Relaxed structures from a DFT study of these cases:
- a layer of atomic H on the Cu(100) surface; 15.4 H atoms/nm²
- subsurface interstitial H under the Cu(100) surface
- inward diffusion of H at the Cu(100) surface
- outward diffusion of H at the Cu(100) surface
- the transition state for diffusion of H into the Cu(100) surface

They can include metastable forms, forms that only their symmetry keeps from distorting, and reference structures, such as a clean host or a free molecule. Many lattices were held, and may come from another functional. Learned potentials proposed many of the starting structures, and made any amorphous part.

A slab (63 Cu and 9 H atoms), relaxed in rev-vdW-DF2 with the first 18 atoms held:
72
Lattice="7.6515 0 0 0 7.6515 0 0 0 24.3" pbc="T T F"
Cu 1.275 1.275 5.5
Cu 3.826 1.275 5.5
Cu 6.376 1.275 5.5
Cu 1.275 3.826 5.5
Cu 3.826 3.826 5.5
Cu 6.376 3.826 5.5
Cu 1.275 6.376 5.5
Cu 3.826 6.376 5.5
Cu 6.376 6.376 5.5
Cu 0 0 7.303
Cu 2.55 0 7.303
Cu 5.101 0 7.303
Cu 0 2.55 7.303
Cu 2.55 2.55 7.303
Cu 5.101 2.55 7.303
Cu 0 5.101 7.303
Cu 2.55 5.101 7.303
Cu 5.101 5.101 7.303
Cu 1.27 1.277 9.106
Cu 3.825 1.274 9.12
Cu 6.38 1.277 9.106
Cu 1.271 3.824 9.106
Cu 3.825 3.83 9.12
Cu 6.38 3.824 9.106
Cu 1.27 6.377 9.106
Cu 3.825 6.375 9.122
Cu 6.379 6.377 9.106
Cu 2.525 -0.001 10.917
Cu 5.122 -0.001 10.917
Cu 7.649 -0.001 10.928
Cu 7.649 2.55 10.913
Cu 2.53 2.551 10.918
Cu 5.118 2.551 10.918
Cu 2.524 5.103 10.924
Cu 5.124 5.103 10.924
Cu 7.65 5.104 10.913
Cu 3.822 1.274 12.661
Cu 3.822 3.822 12.652
Cu 6.418 3.826 12.75
Cu 3.822 6.384 12.65
Cu 1.232 1.278 12.752
Cu 6.413 1.279 12.753
Cu 1.225 3.825 12.75
Cu 1.223 6.378 12.771
Cu 6.423 6.379 12.77
Cu 2.575 0.003 14.432
Cu 5.067 0.002 14.431
Cu 2.554 5.127 14.445
Cu 5.089 5.128 14.444
Cu 2.536 2.527 14.468
Cu 5.106 2.526 14.467
H 3.826 3.814 14.517
Cu 7.645 0.002 14.718
Cu 7.647 2.559 14.691
Cu 7.646 5.103 14.727
H 7.645 0.474 16.433
Cu 1.536 1.269 16.44
Cu 6.101 1.269 16.44
Cu 1.653 6.384 16.414
Cu 5.987 6.382 16.415
Cu 1.517 3.846 16.467
Cu 6.118 3.845 16.466
H 7.643 4.684 16.459
Cu 3.82 0.036 16.624
Cu 3.817 2.541 16.698
Cu 3.817 5.093 16.709
H 2.289 0.022 17.393
H 5.353 0.019 17.392
H 2.195 2.56 17.368
H 5.442 2.559 17.367
H 2.274 5.098 17.413
H 5.36 5.096 17.413

A slab (63 Cu and 9 H atoms), relaxed in rev-vdW-DF2 with the first 18 atoms held:
72
Lattice="7.6515 0 0 0 7.6515 0 0 0 24.3" pbc="T T F"
Cu 1.275 1.275 5.5
Cu 3.826 1.275 5.5
Cu 6.376 1.275 5.5
Cu 1.275 3.826 5.5
Cu 3.826 3.826 5.5
Cu 6.376 3.826 5.5
Cu 1.275 6.376 5.5
Cu 3.826 6.376 5.5
Cu 6.376 6.376 5.5
Cu 0 0 7.303
Cu 2.55 0 7.303
Cu 5.101 0 7.303
Cu 0 2.55 7.303
Cu 2.55 2.55 7.303
Cu 5.101 2.55 7.303
Cu 0 5.101 7.303
Cu 2.55 5.101 7.303
Cu 5.101 5.101 7.303
Cu 1.277 1.276 9.109
Cu 3.822 1.276 9.114
Cu 6.381 1.268 9.112
Cu 1.277 3.826 9.119
Cu 3.826 3.826 9.116
Cu 6.379 3.823 9.112
Cu 1.273 6.382 9.116
Cu 3.819 6.376 9.112
Cu 6.372 6.383 9.117
Cu 0.002 0.004 10.933
Cu 2.547 0.008 10.927
Cu 5.086 0.001 10.925
Cu 0.007 2.548 10.923
Cu 5.111 2.542 10.913
Cu 2.554 2.55 10.924
Cu 2.545 5.11 10.926
Cu 5.1 5.099 10.918
Cu 7.644 5.104 10.92
Cu 1.314 1.296 12.733
Cu 6.364 1.259 12.715
Cu 3.831 3.799 12.687
Cu 6.408 3.806 12.73
Cu 1.284 3.854 12.739
Cu 1.242 6.388 12.748
Cu 3.787 6.401 12.724
Cu 6.351 6.373 12.721
Cu 3.832 1.283 12.783
Cu 5.062 5.045 14.4
Cu 7.597 0.029 14.454
Cu 0.099 2.528 14.492
Cu 2.525 5.19 14.49
Cu 2.469 0.069 14.626
Cu 5.235 2.494 14.556
Cu 2.633 2.606 14.594
Cu 7.584 5.122 14.612
Cu 5.02 7.57 14.581
H 2.891 3.929 15.68
Cu 3.894 1.286 16.434
Cu 6.468 0.97 16.45
Cu 4.384 3.861 16.526
Cu 5.951 6.052 16.495
Cu 0.91 6.731 16.513
Cu 1.294 1.636 16.621
Cu 6.823 3.489 16.588
Cu 1.53 4.283 16.643
H 7.456 5.261 16.553
Cu 3.468 6.275 16.566
H 5.063 7.624 16.765
H 5.389 2.516 17.002
H 0.234 0.448 17.318
H 0.651 3.082 17.443
H 4.658 5.305 17.408
H 2.029 5.828 17.436
H 2.694 1.485 17.502

A slab (63 Cu and 9 H atoms), relaxed in rev-vdW-DF2 with the first 18 atoms held:
72
Lattice="7.6515 0 0 0 7.6515 0 0 0 24.3" pbc="T T F"
Cu 1.275 1.275 5.5
Cu 3.826 1.275 5.5
Cu 6.376 1.275 5.5
Cu 1.275 3.826 5.5
Cu 3.826 3.826 5.5
Cu 6.376 3.826 5.5
Cu 1.275 6.376 5.5
Cu 3.826 6.376 5.5
Cu 6.376 6.376 5.5
Cu 0 0 7.303
Cu 2.55 0 7.303
Cu 5.101 0 7.303
Cu 0 2.55 7.303
Cu 2.55 2.55 7.303
Cu 5.101 2.55 7.303
Cu 0 5.101 7.303
Cu 2.55 5.101 7.303
Cu 5.101 5.101 7.303
Cu 1.273 1.278 9.11
Cu 3.825 1.275 9.122
Cu 6.381 1.274 9.112
Cu 1.274 3.824 9.111
Cu 3.825 3.826 9.125
Cu 6.38 3.824 9.11
Cu 1.271 6.377 9.108
Cu 3.825 6.376 9.115
Cu 6.381 6.38 9.113
Cu 0.007 0 10.929
Cu 2.534 2.548 10.925
Cu 5.12 2.55 10.92
Cu 0.002 2.551 10.922
Cu 0.003 5.105 10.922
Cu 2.532 5.105 10.919
Cu 5.118 5.11 10.919
Cu 2.533 7.646 10.919
Cu 5.111 7.647 10.926
Cu 3.812 1.279 12.684
Cu 6.41 1.272 12.732
Cu 3.824 3.823 12.672
Cu 6.411 3.842 12.737
Cu 3.802 6.371 12.687
Cu 1.254 1.276 12.764
Cu 1.258 3.827 12.756
Cu 1.247 6.37 12.778
Cu 6.418 6.387 12.758
Cu 5.116 2.549 14.421
Cu 5.082 5.127 14.435
Cu 5.053 7.649 14.43
Cu 2.555 -0.001 14.497
Cu 2.558 2.511 14.515
Cu 2.571 5.091 14.498
Cu 0 2.565 14.63
Cu 0.006 0.015 14.665
Cu 0.018 5.115 14.669
H 3.101 3.701 15.669
Cu 6.168 1.277 16.321
Cu 6.195 3.854 16.334
Cu 6.175 6.394 16.357
H 7.417 0.105 16.535
Cu 1.377 1.285 16.473
Cu 1.419 3.836 16.507
H 7.434 5.057 16.489
Cu 1.623 6.39 16.484
Cu 3.838 0.054 16.727
Cu 3.996 2.573 16.699
Cu 3.865 5.106 16.825
H 2.227 0.1 17.372
H 4.796 1.288 17.433
H 4.78 6.423 17.392
H 1.167 2.564 17.502
H 4.848 3.846 17.481
H 2.195 5.078 17.455

A slab (63 Cu and 9 H atoms), relaxed in rev-vdW-DF2 with the first 18 atoms held:
72
Lattice="7.6515 0 0 0 7.6515 0 0 0 24.3" pbc="T T F"
Cu 1.275 1.275 5.5
Cu 3.826 1.275 5.5
Cu 6.376 1.275 5.5
Cu 1.275 3.826 5.5
Cu 3.826 3.826 5.5
Cu 6.376 3.826 5.5
Cu 1.275 6.376 5.5
Cu 3.826 6.376 5.5
Cu 6.376 6.376 5.5
Cu 0 0 7.303
Cu 2.55 0 7.303
Cu 5.101 0 7.303
Cu 0 2.55 7.303
Cu 2.55 2.55 7.303
Cu 5.101 2.55 7.303
Cu 0 5.101 7.303
Cu 2.55 5.101 7.303
Cu 5.101 5.101 7.303
Cu 1.275 1.27 9.115
Cu 3.826 1.27 9.11
Cu 6.376 1.27 9.115
Cu 1.278 3.828 9.117
Cu 3.826 3.828 9.111
Cu 6.373 3.828 9.117
Cu 1.277 6.377 9.11
Cu 3.826 6.379 9.116
Cu 6.375 6.377 9.11
Cu 0 2.547 10.898
Cu 2.56 2.546 10.92
Cu 5.091 2.546 10.92
Cu 0 5.112 10.922
Cu 2.554 5.105 10.927
Cu 5.097 5.105 10.927
Cu 0 7.639 10.925
Cu 2.549 7.649 10.93
Cu 5.103 7.649 10.93
Cu 3.826 1.259 12.748
Cu 3.826 3.818 12.735
Cu 1.299 3.856 12.734
Cu 6.352 3.856 12.734
Cu 3.826 6.388 12.748
Cu 1.298 1.241 12.758
Cu 6.354 1.241 12.758
H 0 2.539 12.774
Cu 1.268 6.378 12.755
Cu 6.384 6.378 12.755
Cu 2.571 2.541 14.529
Cu 5.08 2.541 14.529
Cu 2.567 5.108 14.515
Cu 5.084 5.108 14.515
Cu 0 2.555 14.609
Cu 0 5.106 14.578
Cu 0 7.636 14.594
Cu 2.541 7.645 14.568
Cu 5.111 7.645 14.568
Cu 1.325 3.828 16.35
Cu 6.326 3.828 16.351
Cu 3.826 6.354 16.443
Cu 1.274 1.298 16.477
Cu 3.826 1.282 16.475
Cu 6.378 1.298 16.477
Cu 3.825 3.819 16.502
Cu 1.282 6.345 16.479
Cu 6.37 6.345 16.479
H 2.48 0.01 16.893
H 5.172 0.009 16.892
H 2.499 2.549 16.953
H 5.153 2.549 16.953
H 2.509 5.106 16.954
H 5.143 5.107 16.954
H 0 1.425 17.518
H 0 6.031 17.471

A slab (63 Cu and 9 H atoms), relaxed in rev-vdW-DF2 with the first 18 atoms held:
72
Lattice="7.6515 0 0 0 7.6515 0 0 0 24.3" pbc="T T F"
Cu 1.275 1.275 5.5
Cu 3.826 1.275 5.5
Cu 6.376 1.275 5.5
Cu 1.275 3.826 5.5
Cu 3.826 3.826 5.5
Cu 6.376 3.826 5.5
Cu 1.275 6.376 5.5
Cu 3.826 6.376 5.5
Cu 6.376 6.376 5.5
Cu 0 0 7.303
Cu 2.55 0 7.303
Cu 5.101 0 7.303
Cu 0 2.55 7.303
Cu 2.55 2.55 7.303
Cu 5.101 2.55 7.303
Cu 0 5.101 7.303
Cu 2.55 5.101 7.303
Cu 5.101 5.101 7.303
Cu 1.275 1.274 9.116
Cu 3.826 1.271 9.111
Cu 6.376 1.274 9.116
Cu 1.276 3.828 9.115
Cu 3.826 3.825 9.112
Cu 6.375 3.828 9.115
Cu 1.274 6.375 9.113
Cu 3.826 6.378 9.113
Cu 6.377 6.375 9.113
Cu 0 2.557 10.921
Cu 2.557 2.555 10.921
Cu 5.094 2.555 10.921
Cu 0 5.102 10.935
Cu 2.554 5.101 10.929
Cu 5.097 5.101 10.929
Cu 0 7.643 10.923
Cu 2.551 7.642 10.925
Cu 5.1 7.642 10.925
Cu 1.333 1.276 12.7
Cu 6.318 1.277 12.7
Cu 1.276 3.833 12.739
Cu 3.825 3.823 12.74
Cu 6.375 3.833 12.739
Cu 3.825 6.387 12.748
Cu 3.825 1.258 12.751
Cu 1.274 6.368 12.754
Cu 6.376 6.368 12.754
H 0 1.286 13.703
Cu 2.568 2.547 14.533
Cu 5.083 2.547 14.533
Cu 2.566 5.103 14.52
Cu 5.085 5.103 14.519
Cu -0.001 5.093 14.585
Cu 2.546 7.639 14.574
Cu 5.105 7.639 14.574
Cu 7.651 2.634 14.654
Cu -0.001 7.568 14.653
Cu 1.337 3.833 16.393
Cu 6.312 3.833 16.393
Cu 1.285 1.302 16.53
Cu 3.825 1.272 16.453
Cu 6.365 1.302 16.53
Cu 3.825 3.806 16.51
Cu 1.286 6.343 16.498
Cu 3.825 6.344 16.478
Cu 6.365 6.343 16.498
H 2.47 0.003 16.926
H 5.181 0.002 16.927
H 2.486 2.566 16.995
H 5.163 2.565 16.995
H 2.499 5.117 16.985
H 5.152 5.117 16.985
H -0.001 1.428 17.55
H 0 5.951 17.466
